DFT results

Calculations on Li2SnGeSe3S in Cm, No. 8 (+1.6% biaxial strain in (100), no Poisson relaxation) with r²SCAN yield an average nearest-neighbor distance of 2.418 Å, a minimum first-shell distance around Ge of 2.260 Å and a maximum distance from Ge to its first-shell neighbors of 2.383 Å.

With r²SCAN, we obtain for cotunnite-type CaH2 in Pnma, No. 62 a B_0 of 49 GPa.